compound; space group; system; functional; calculated widest gap near the Fermi level [eV]; calculated gap between filled and empty levels [eV]
Cu2MoTe4; I-4; neutral missing Te atom (V_Te), 35-atom cell; r2SCAN+rVV10; 0.488; 0.488
Ga2SeS; Pmn21; Bi replacing Se (Bi_Se) (site 1 of 2), 1 in 8; rVV10; 0.272; 0.000
Cd5ZnSe3Te3; P3m1; neutral Se-on-Te antisite (Se_Te) (site 1 of 3), 36-atom cell; DFT (r2SCAN); 0.692; 0.692
Cs2LiBi; Cmcm; -; evGW0@r2SCAN; 1.289; 1.289